Calculated properties

According to r2SCAN, Ba2In3GaAl4 [P-4m2] has a ρ × λ (worst axis) of 77.4 ×10⁻¹⁶ Ω m².
At the r2SCAN+rVV10 shifted to the HSE06 gap level, C4SBr4 [Pc] shows an index of refraction for b-polarized light (589 nm) of 1.76, a c-axis refractive index at 589 nm of 2.04 and a refractive index n at 589 nm for polarisation normal to (100) of 2.15.
According to r2SCAN, Ba3Pt4As4 [Immm] has a N(EF) with SOC of 0.38 per eV per atom.
At the r2SCAN+rVV10 level, C4H16Cl2CuN4O8 [P-1] shows a bulk modulus B of 18 GPa.